Computed values

FeMnNi2 (Pmmm) was studied in MACE-MPA-0 (machine-learned potential) (remark: not the ground state; without LO-TO splitting), where its top zone-centre optical mode equals 258 cm-1. ordered Mg0.5Cd0.5S0.5Te0.375Se0.125 (Imm2) was studied in r²SCAN+rVV10, where its hole effective mass mh* harmonically averaged over directions equals 0.405 m₀. MoP (Amm2) (under +2% of biaxial strain in the (10-10) plane) was studied in DFT-LDA, where its density of states N(E) averaged over approximately EF ± 0.4 eV equals 0.417 states/eV per atom. The neutral Al_Cu defect in Al8Cu4Lu (Immm) (26-atom cell) was studied in DFT (r2SCAN), where its density of states N(E) averaged over approximately EF ± 0.4 eV equals 0.313 states/eV per atom. The (100) facet of BaS2Te (P-421m) (10.8 Å film) was studied in DFT (r2SCAN), where its E_vac − E_CBM equals 4.0 eV. The (010) facet of CoFe2 (Fmmm) (7.9 Å film) was studied in PET-OMat-S (machine-learned potential), where its surface energy σ equals 2.4 J m-2. Within WC, the neutral V_Ca defect in CCaN2 (C2/m) (under -0.5% of biaxial strain in the (0001) plane, 32-atom cell, from the pure elements) (remark: doubtful: it includes the strain energy of another functional's geometry) is found to have an E_form of 8.5 eV. A 2D form of Br2Cr (C2/m) (4 layers) was studied in PBE+D3(BJ) (remark: not the ground state), where its average nearest-neighbor distance equals 2.527 Å, its height difference Δz between the highest and lowest atoms equals 21.43 Å and its average layer spacing d_avg equals 6.132 Å. Within PET-OMAD-S (machine-learned potential), Cl substituting for Te in zinc-blende CdTe (F-43m) (1 in 16) is found to have a ΔE_sub of -0.3 eV. The (001) surface of rutile GeO2 (P42/mnm) (4.4 Å film) was studied in HSE06@PBE, where its theoretical E_gap equals 2.0 eV. Measurements on bulk GeO2 (rutile, P42/mnm) find an optical gap of 5.35 eV (direct-allowed transition). Within MACE-MPA-0+D3(BJ) (machine-learned potential), the (110) facet of zinc blende BP (F-43m) (8.0 Å film) is found to have a surface energy σ of 2.2 J m-2. The neutral Sc_Cu defect (6-fold site) in AlCu2O4Sc (P2/m) (32-atom cell, from the pure elements) was studied in DFT (PBEsol), where its E_form equals -1.1 eV.